Calculated properties

F2 on anatase TiO2(101) after fluorination to 5.2 terminal and 5.2 bridging F per nm², coverage 0.86 per nm², reacted: split into 2 × F (on Ti), 1 F-F bond opened by r²SCAN+rVV10 (remark: not checked against measurements; other products may be lower) → reactive adsorption energy from the gas (negative if exothermic) -0.24 eV
NF3 precursor or reactant on an unpassivated β-Si3N4(0001) surface, coverage 0.67 per nm², reacted: split into N (on N) and 3 × F (on Si), 3 F-N bonds opened by rev-vdW-DF2//r²SCAN+rVV10 (remark: not checked against measurements; the surface is metastable, as it has a lower form; other products may be lower) → reactive adsorption energy from the gas (negative if exothermic) -12.36 eV
ZnEt2 adsorbed on GaAs(100)-(2×2), ending in As-S pairs, coverage 0.78 per nm², reacted: split into ZnC2H5 (on As and S) and C2H5 (on As), 1 Zn-C bond opened by rev-vdW-DF2//r²SCAN+rVV10 (remark: not checked against measurements; other products may be lower) → reactive adsorption energy from the gas (negative if exothermic) -1.96 eV
NF3 on hydroxylated bixbyite In2O3(111) with 3.4 bridging OH per nm², coverage 0.56 per nm², reacted: split into NO (with O from the surface, on O) and 3 × F (on In), 3 F-N bonds opened by r²SCAN+rVV10 (remark: not checked against measurements; other products may be lower) → reactive adsorption energy from the gas (negative if exothermic) -5.50 eV
Ta(NMe2)5 adsorbed on bare GaN(10-10), coverage 0.55 per nm², reacted: split into TaC8H24N4 (on Ga and N) and C2H6N (on Ga), 1 Ta-N bond opened by HSE06-D3//r²SCAN+rVV10 (remark: not checked against measurements; other products may be lower) → reactive adsorption energy from the gas (negative if exothermic) -2.95 eV
NH2 adsorbed on Ge(100)-(2×1), with one SH and one H on each dimer, and every SH on the same side of the row, coverage 0.78 per nm², reacted: NH3 (with H from the surface, on Ge) by HSE06-D3//r²SCAN+rVV10 (remark: not checked against measurements; electrons probably enter the slab's conduction band, so it's sensitive to the cell and method; other products may be lower) → reactive adsorption energy from the gas (negative if exothermic) -2.10 eV
C2H4 on Si0.5Ge0.5(100) with Si–OH and Ge–H on every dimer, arranged on alternate sides of the row, coverage 0.82 per nm², reacted: 1 of its C on 1 Si, 1 of its C on 1 Ge, inserted into a surface bond, and in the surface 1 Ge-Si bond opened by ωB97M-V//r²SCAN+rVV10 (remark: not checked against measurements; one random arrangement of the alloy; other products may be lower) → reactive adsorption energy from the gas (negative if exothermic) -1.32 eV